First-principles data

## gaseous ZrH(NHMe)3⁺, doublet, cation of: hydridotris(methylamido)zirconium
ωB97X-D3(BJ) results
Hirshfeld charge on the Zr atom: 0.78 e
Hirshfeld charge on the lone H on the central Zr: -0.18 e
least positive Hirshfeld charge on one methylamido ligand: 0.01 e
most positive Hirshfeld charge on one methylamido ligand: 0.38 e
Hirshfeld spin population on the Zr atom: -0.01
Hirshfeld spin population on the lone H on the central Zr: 0.00